Calculated properties

NbTiO<sub>4</sub> [I-4m2, No. 119] was studied in GGA-PBE, where its average DOS within approximately ±0.2 eV of the Fermi level equals 0.586 states/eV per atom, its spin polarization P close to the Fermi level equals 70.28 % and its maximum local spin moment equals 0.350 μB.
Within r2SCAN+rVV10, the (010) face of Nb<sub>4</sub>CN [P2<sub>1</sub>/m, No. 11] (9.3 Å slab) is found to have an average DOS within approximately ±0.2 eV of the Fermi level of 0.687 states/eV per atom.
The (001) face of B1 indium(III) nitride (11.8 Å slab) was studied in PBE+SOC (remark: doubtful: it includes the strain energy of another functional's geometry), where its surface energy per unit area equals 0.78 J/m².
Within MACE-MPA-0 (machine-learned potential), a neutral silicon-site vacancy (site 1 of 3) in Ge<sub>5</sub>Si<sub>3</sub> [P3m1, No. 156] (supercell of 32 atoms, under germanium-rich conditions) is found to have an energy of formation of 1.88 eV.
Within GGA-PBEsol, the (11-20) surface of Li3InGa [R3m] (9.0 Å film) is found to have a mean nearest-neighbor separation of 2.710 angstrom, a separation of the film's two opposite outermost atomic planes of 7.551 angstrom and a smallest interatomic separation of 2.667 angstrom.
Within WC, Nd2SbO2 [I4/mmm] is found to have a magnetic moment per atom of 1.22 Bohr magnetons per atom.
Within HSE06@PBE, a sheet of Bi3SbTe6 [Pm] (1 layer) is found to have an ionisation energy of 5.49 eV.
Within GGA-PBE, the (11-20) face of CdPbTe<sub>2</sub> [R-3m, No. 166] (4.4 Å slab) is found to have an electron affinity χ of 3.85 eV.
Within DFT-LDA, the (10-10) face of hexagonal close-packed ruthenium metal (11.6 Å slab) is found to have an average DOS within approximately ±0.2 eV of the Fermi level of 1.123 states/eV per atom.
The (010) face of Ca<sub>4</sub>CTeI<sub>2</sub> [C2/m, No. 12] (10.4 Å slab) was studied in GGA-PBE, where its ionisation energy equals 2.89 eV.
Within r²SCAN, a neutral silicon antisite on the carbon site in Si<sub>7</sub>C [P-43m, No. 215] (periodic cell with 32 atoms) is found to have a mean radial displacement of the defect's first coordination shell (positive outward) of 0.348 angstrom and a largest atomic shift in the host crystal of 0.348 angstrom.
Within SevenNet-l3i5 (machine-learned potential), ZnHgSeTe [P3m1, No. 156] is found to have an arithmetic mean of the Voigt and Reuss shear moduli of 14.24 GPa, a VRH-averaged elastic modulus E of 38.18 GPa, an elastic stiffness constant C<sub>11</sub> of 59.71 GPa, an elastic stiffness constant C<sub>12</sub> of 33.78 GPa, an elastic stiffness constant C<sub>13</sub> of 24.95 GPa and an elastic stiffness constant C<sub>33</sub> of 72.04 GPa.